BaSrTe$_2$ [No. 123] by HSE -> computed lowest direct bandgap 2.404 eV
Ag2Ir5 [I4/mmm] by r²SCAN -> heat of formation 0.13 eV per atom